Computed values

intermetallic CrCu3 in I4/mmm, on the lattice of CrAl3 / r²SCAN+rVV10 / calculated E_g: 0.0 eV
Ta7Co6 in R-3m, +1% biaxial strain in the (0001) plane, other dimensions held / r2SCAN / calculated E_g: 0.0 eV
KRhSe2 (potassium rhodium selenide) in R-3m / PBE0 / calculated E_g: 2.3 eV
Pb2ZrO2Se2 in I4/mmm, +2% uniaxial strain along [110] / HSE06 / calculated E_g: 1.8 eV